DFT results

formula, symmetry, system, observed, theory, remark, calculated band gap [eV]
alumotantite (aluminum orthotantalate), -, +2% uniaxial deformation along [010], -, PBE, -, 3.36
GaIn3Se4, Pm, -2.4% uniaxial deformation along [100], -, r2SCAN+D4, -, 0.88
VTi2Hf2N5, I4/mmm, +1% isotropic strain within the (001) plane, -, PBEsol, -, 0.00
Sb2SeTe2, -, sheet, -, r2SCAN, -, 0.98
GeSiO4, Cm, Cm order with 25% unlike pairs, -, PBEsol+D3, -, 3.82
MnFeNi, P3m1, -0.75% uniaxial strain along [0001], -, r2SCAN, -, 0.00
indium monoiodide, Cmcm, -, -, GW (G0W0@LDA), -, 2.00
B6Al2P7As, P3m1, -, -, HSE06, -, 0.00
Al3As2Sb, Cm, +3% isotropic strain within the (001) plane, -, GLLB-SC, -, 1.97
BiCl3, -, sheet, -, PBE0@PBE, -, 5.07
Mo2SiGe3, Pm, under 10 GPa, -, PBE, -, 0.00
Bi2GaTl, P4/mmm, under 6 GPa, -, revPBE, -, 0.00
SrMnSbF, P4/nmm, -, -, HSEsol, -, 1.61
In2PAs, P-4m2, -, -, PBE, -, 0.00
alpha-cristobalite SiO2, P41212, -, SiO2 (phase not stated): band gap 9.0 eV (indirect), r2SCAN, -, 6.35
SnZr2Pb3O9, Pm, -, -, PBE, -, 2.61
AlGa2Sc3N6, P3m1, -, -, AM05, -, 2.58
HfFeSe, F-43m, -, -, LDA, -, 0.00
NiSn, Pm-3m, -, -, PBE, -, 0.00
RbCs, P4/mmm, -1.2% isotropic strain within the (001) plane, -, PBE, -, 0.00
Ru2Si, P63/mmc, -, -, r2SCAN, -, 0.00
BiTlSeTe, R3m, -, -, GW (G0W0@PBE), -, 0.47
Pb2SeCTe5, P3m1, -, -, HSE06, "doubtful: the step to a band edge, which was taken from another method's bands, may not hold here", 0.00
gallium monophosphide, R-3m, -, "GaP (zincblende, F-43m): band gap 2.25 eV (300 K)", RPBE+D3, -, 0.89